HfN4Sc3 (space group P63/mmc) / r²SCAN / volume per atom: 11.4 Å3/atom
K4MgP14 (space group C2/c) / r²SCAN / volume per atom: 27.4 Å3/atom